DFT results

## InB3N4 (P-43m)
GFN1-xTB (tight binding) results
lowest optical phonon at the zone centre (negative if imaginary): 252.2 cm⁻¹